Simulation summary

Formula & Symmetry & Functional & Mean electron effective mass [electron masses] \\
\hline
Ag$_{2}$GaCrF$_{8}$ & No. 65 & r²SCAN+U & 0.61 \\
K$_{5}$TlF$_{6}$ & No. 12 & r2SCAN meta-GGA & 1.10 \\
KSmHP3O10 & P-1 & r2SCAN meta-GGA & 0.55 \\
RbHgPuS$_{3}$ & No. 63 & r²SCAN+rVV10 & 4.90 \\
Ca2US4 & Pbam & r2SCAN meta-GGA & 3.10 \\
C$_{9}$H$_{15}$NO$_{3}$ & No. 4 & r²SCAN+rVV10 & 19.00 \\
Cr$_{3}$SeI$_{4}$Cl$_{3}$ & No. 156 & r²SCAN+U+rVV10 & 1.30 \\
Rb$_{2}$CaNpTe$_{4}$ & No. 10 & r²SCAN+rVV10 & 5.40 \\
Ba$_{3}$Ti$_{4}$Nb$_{4}$O$_{21}$ & No. 15 & r2SCAN meta-GGA & 0.81 \\
Cu2ZrTeSeS & C2/m & r2SCAN meta-GGA & 0.81 \\
CsK2LaV2O8 & P21/m & r2SCAN meta-GGA & 18.00 \\
Tl$_{5}$AcS$_{4}$ & No. 12 & r²SCAN+rVV10 & 0.34 \\
Rb$_{2}$Ba$_{2}$NpO$_{6}$ & No. 12 & r2SCAN meta-GGA & 14.00 \\
C$_{8}$H$_{14}$ClN$_{3}$O$_{4}$S & No. 4 & r²SCAN+rVV10 & 47.00 \\
NdYNBr$_{3}$ & No. 12 & r²SCAN+rVV10 & 1.50 \\
C$_{16}$H$_{22}$Cl$_{6}$F$_{2}$N$_{2}$Sn & No. 2 & r²SCAN+rVV10 & 3.70 \\
AgAlSe$_{2}$ & No. 84 & r²SCAN+rVV10 & 0.63 \\
Ba2Sn(OH)8 & P21/c & r2SCAN meta-GGA & 0.47 \\
K$_{4}$AgBr$_{5}$ & No. 79 & r²SCAN+rVV10 & 0.42 \\
KAgS & Pnma & r²SCAN+rVV10 & 0.86 \\
Cs$_{2}$RbAu$_{3}$ & No. 123 & r2SCAN meta-GGA & 0.27 \\
IrTe6I3 & R-3c & r²SCAN+rVV10 & 0.29 \\
YSF & R-3m & r2SCAN meta-GGA & 0.66 \\
CaCuHg$_{2}$F$_{8}$ & No. 2 & r2SCAN meta-GGA & 0.93 \\
C$_{3}$H$_{4}$N$_{2}$S & No. 61 & r²SCAN+rVV10 & 2.90 \\
Cs$_{5}$AsS$_{4}$Br$_{2}$ & No. 38 & r²SCAN+rVV10 & 1.60 \\
C$_{11}$H$_{13}$ClN$_{2}$O & No. 2 & r²SCAN+rVV10 & 7.40 \\
La$_{3}$SiN$_{3}$Se$_{2}$ & No. 148 & r2SCAN meta-GGA & 2.50 \\
elpasolite Cs$_{2}$KGaF$_{6}$ & - & r2SCAN meta-GGA & 0.49 \\
K2SrF4 & Pbam & r2SCAN meta-GGA & 0.60 \\
Ba$_{2}$Sn$_{3}$O$_{8}$ & No. 12 & r2SCAN meta-GGA & 0.39 \\
EuBr2 & P4/n & r²SCAN+rVV10 & 0.83 \\